compound, symmetry, system, method, remark, result
amorphous InGaZnO4 of low density (4.75 g/cm³), -, "O atom (bonded to 2 In and 1 Ga; 2.50 Å from the defect) at interstitial H (charge -1; as H on metal; nearest metals Ga at 1.7 Å, In at 2.0 Å, In at 2.4 Å, In at 3.2 Å and Ga at 3.4 Å)", LAK on r2SCAN geometries, such values missed their lab check; a learned potential made the glass; usually not the lowest form at this charge, quadrupole coupling C_Q of ¹⁷O -3.77 MHz
amorphous Si₃N₄ with 4.3×10¹⁴ cm⁻² NH₂ and 4.3×10¹⁴ cm⁻² NH, -, "reaction [C5H7O2]* + Ru(chd)(CO)3 → [C5H7O2]Ru(chd)(CO)2* + CO (Ru(chd)(CO)3 = tricarbonyl(1,3-cyclohexadiene)ruthenium) at a full inhibitor layer of acetylacetone (enol) (bound by Hacac + NH2* → C5H7O2* + NH3; 3.4 per nm²), less one molecule per cell,, at a gas pressure of 10 Pa, in a 1.16 nm² simulation cell", transition-state theory on r2SCAN+rVV10, "not checked against measurements; a lower path may exist; from a constrained structure, not a true saddle; its edge-sharing tetrahedra may be unusually reactive; one patch of a glass that a learned potential made; the slab has a lower form; with estimated vibrations", Arrhenius activation energy of the reaction from the adsorbed state (250 °C) 1.86 eV; log10 of the prefactor of the reaction from the adsorbed state in s⁻¹ (250 °C) 13.4; log10 of the rate constant of the reaction from the adsorbed state in s⁻¹ (250 °C) -4.5; log10 of the reverse rate constant in s⁻¹ (250 °C) 9.1; log10 of the reaction probability per collision (250 °C) -16.0
Ga₃Nb₂Hf₃, "P6₃/mcm, No. 193", at the r2SCAN equilibrium geometry, r2SCAN+SOC, -, "product ρλ of resistivity and mean free path (constant mean free path, along a) 35.1 ×10⁻¹⁶ Ω m²; product ρλ of resistivity and mean free path (constant mean free path, along c) 26.1 ×10⁻¹⁶ Ω m²; product ρλ of resistivity and mean free path (constant mean free path, from the conductivity's mean over directions) 31.5 ×10⁻¹⁶ Ω m²"
tetragonal (P42/nmc) HfO2 with Si on 3.12% of the cation sites and uncompensated vacancies on 3.12% of the O sites, -, "stress-free, one quasi-random Hf31SiO62 cell", r2SCAN+rVV10, this method missed its lab check, energy relative to the polar Pca21 phase 35.0 meV per formula unit